Q: What does r2SCAN+rVV10 give for CdBeTe2 in I-42d?
A: The calculated band gap is 2.30 eV.

Task: estimate the r2SCAN+SOC result for electrons in the conduction band of sillenite Bi12TiO20.
Answer: thermoelectric power at 600 K and a carrier density of 1e+18 cm⁻³ -634 μV K⁻¹, thermoelectric power at 600 K and a carrier density of 1e+19 cm⁻³ -436 μV K⁻¹, thermoelectric power at 600 K and a carrier density of 1e+20 cm⁻³ -243 μV K⁻¹ and thermoelectric power at 600 K and a carrier density of 1e+21 cm⁻³ -78 μV K⁻¹

Q: What does r²SCAN give for Ga8As7P in F-43m?
A: The strongest IR peak position is 267 cm^-1, the intensity of the strongest infrared line is 2148 km/mol, the total IR intensity is 3308 km/mol and the maximum polar-mode LO frequency ωLO is 344 cm^-1.

Q: What does r2SCAN and r2SCAN+rVV10 give for CsHoCdTe3 in Cmcm?
A: The electronic dielectric constant is 6.08, the phonon contribution to the static permittivity is 5.65, the refractive index (RI) is 2.47, the Δn is 0.414, the reflectance R (hν < Eg) is 0.179 and the αe is 33.0 Å³ per formula unit.